First-principles data

formula  system  functional  remark  result
bare Ir(111)  C atom (bonded to 3 H and C; C-C 1.51 Å; one of 2 alike) of intact adsorbed Ir(acac)3, coverage 0.63 per nm²  r2SCAN ΔSCF on r2SCAN+rVV10 geometries  not checked against measurements  core-level C 1s binding-energy shift (relative to C bonded to 3 H and C in gaseous Ir(acac)3, after adding the adsorbate-free surface's work function) -0.73 eV; initial-state part of the C 1s shift (relative to C bonded to 3 H and C in gaseous Ir(acac)3, after adding the adsorbate-free surface's work function) 1.19 eV; final-state (screening) part of the C 1s shift (relative to C bonded to 3 H and C in gaseous Ir(acac)3, after adding the adsorbate-free surface's work function) -1.92 eV
bare Cu(111)  C atom (bonded to 2 H and C, and to 3 Cu of the surface) of intact adsorbed C2H5, coverage 1.14 per nm²  RPBE ΔSCF on r2SCAN+rVV10 geometries  not checked against measurements  shift in C 1s core ionisation energy (binding energy plus adsorbate-free surface work function) relative to carbon attached to 4 H in CH4 gas -2.46 eV
clean (110)-oriented GaAs surface  C atom (bonded to O and 2 C) of intact adsorbed hexafluoroacetylacetone (enol), θ = 0.74 nm⁻²  HSE06 ΔSCF on r2SCAN+rVV10 geometries  not checked against measurements; less sure, as electrons probably drifted into a level that the hole pulls down  change in carbon 1s binding energy from that of carbon bonded to O and 2 C in gaseous hexafluoroacetylacetone at heavy-atom distances of 1.23, 1.43 and 1.54 Å -3.35 eV
W(110) (clean surface)  C atom (in C8H23N4Zr; bonded to 3 H and N; one of 7 alike) of reacted Zr(NMe2)4 (split into C8H23N4Zr (on W) and H (on W)), θ = 0.88 nm⁻²  PBEsol ΔSCF on r2SCAN+rVV10 geometries  not checked against measurements; other products may be lower  core-level C 1s binding-energy shift (relative to C bonded to 3 H and N in gaseous Zr(NMe2)4, a mean over 8 such atoms, after adding the adsorbate-free surface's work function) -0.56 eV
amorphous Si3N4 surface with 4.3 NH2 and 4.3 NH groups per nm²  C atom (in a molecule with no bond to the surface; bonded to 3 C and Ru; one of 2 alike) of intact adsorbed Ru(EtCp)2, θ = 0.86 nm⁻²  PBEsol ΔSCF on r2SCAN+rVV10 geometries  not checked against measurements; one small patch, and a learned potential made the glass; the surface is metastable, as it has a lower form  core-level C 1s binding-energy shift (relative to C bonded to 3 C and Ru in gaseous Ru(EtCp)2) -1.00 eV
hydroxylated α-Al2O3(0001), with 5.1 terminal OH and 5.1 bridging OH per nm²  C atom (in C9H24HfN3; bonded to 2 H, N and C; one of 3 alike) of the adsorbed product of the step O-H* + Hf(NEtMe)4 → O-Hf(NEtMe)3* + HNEtMe, coverage 0.73 per nm²  PBEsol ΔSCF on r2SCAN+rVV10 geometries  not checked against measurements; the product may have lower forms  C 1s core-level shift with respect to C bound to 2 H, N and C in gaseous TEMAH -0.44 eV
clean m-ZrO2(-111)  C atom (bonded to N and 2 C; one of 2 alike) of intact adsorbed benzotriazole, θ = 0.75 nm⁻²  PBEsol ΔSCF on r2SCAN+rVV10 geometries  not checked against measurements  core-level C 1s binding-energy shift (relative to C bonded to N and 2 C in gaseous benzotriazole, a mean over 2 such atoms) 0.21 eV
α-cristobalite SiO2 (101) with silanol number αOH = 4.9 nm⁻² (single silanols)  C atom (in a molecule with no bond to the surface; bonded to H and 2 C; one of 2 alike) of intact adsorbed Ni(acac)2, θ = 0.61 nm⁻²  HSE06 ΔSCF on r2SCAN+rVV10 geometries  not checked against measurements  core-level C 1s binding-energy shift (relative to C bonded to H and 2 C in gaseous Ni(acac)2) 0.49 eV
fluorinated monoclinic HfO2(-111) with a surface F density of 18.3 × 10¹⁴ cm⁻²  C atom (bonded to H, O and 2 C) of intact adsorbed AlMe2(OiPr), θ = 0.76 nm⁻²  r2SCAN ΔSCF on r2SCAN+rVV10 geometries  not checked against measurements; the surface is metastable, as it has a lower form; a bond of the surface opens  ΔEB(C 1s) relative to C bound to H, O and 2 C in the free Me2Al(OiPr) molecule 1.93 eV; initial-state part of the C 1s shift (relative to C bonded to H, O and 2 C in gaseous AlMe2(OiPr)) 2.85 eV; ΔEFS, final-state contribution to the C 1s BE shift relative to C bonded to H, O and 2 C in gaseous DMAI -0.92 eV
bare θ-TaN(0001), ending in Ta  C atom (in C2H3O; bonded to 3 H and C) of reacted acetic acid (split into C2H3O (on Ta), O (on Ta) and H (on Ta)), coverage 1.12 per nm²  PBEsol ΔSCF on r2SCAN+rVV10 geometries  not checked against measurements; the surface is metastable, as it has a lower form; other products may be lower  EB(C 1s) + Φ(adsorbate-free surface) − EB(C 1s, C bonded to 3 H and C in AcOH gas) -1.66 eV
pristine β-Ga2O3(010)  C atom (bonded to 3 H and N; 2.6 Å above the adsorbate-free surface's top heavy atom; one of 5 alike) of intact adsorbed HfCp(NMe2)3, θ = 0.73 nm⁻²  r2SCAN ΔSCF on r2SCAN+rVV10 geometries  not checked against measurements; the surface is metastable, as it has a lower form; partly dissociated, with a bond stretched by over 18%; a bond of the surface opens  C 1s core-level shift relative to C bonded to 3 H and one N in gas-phase CpHf(NMe2)3 0.61 eV; initial-state C 1s binding-energy shift vs. C bound to 3 H and N in gas-phase CpHf(NMe2)3 1.59 eV; final-state (relaxation) contribution to the C 1s binding-energy shift vs C bound to 3 H and one N in gaseous CpHf(NMe2)3 -0.98 eV
4H-silicon carbide  Rh in an interstitial position, 4H polytype, charge +3, atom: C with 4 Si at 1.92 to 2.00 Å and 1 Rh at 2.20 Å, 2.2 Å from the defect  r2SCAN ΔSCF  such values missed their lab check  C 1s BE shift referenced to the same crystallographic site in the pristine host 2.09 eV; ΔEB(C 1s) relative to the perfect-crystal C site average 2.11 eV; initial-state contribution to the C 1s core-level shift relative to the same site in the perfect crystal 2.44 eV; final-state relaxation contribution to the C 1s BE shift from the perfect-lattice value at the same site -0.35 eV